AM05 gives the (10-10) surface of Sn2GaLa6 (P-62m) (7.1 Å thin film) (remark: doubtful: it includes the strain energy of another functional's geometry) a γ_surf of 0.98 J m⁻².

HSE06 predicts that RhLuNaSb (Imm2) has a theoretical Eg of 0.30 eV.

BEEF-vdW gives Ta substituting for V (site 1 of 4) in TiV8Mo3 (P3m1) (1 in 24) a density of states within about 0.4 eV of the Fermi energy of 0.869 states/eV per atom.

r2SCAN predicts that nickel at the zinc position in InZnAgPd (F-43m) (on 1 of 8 sublattice sites) (remark: doubtful) has a substitution energy of 0.59 eV.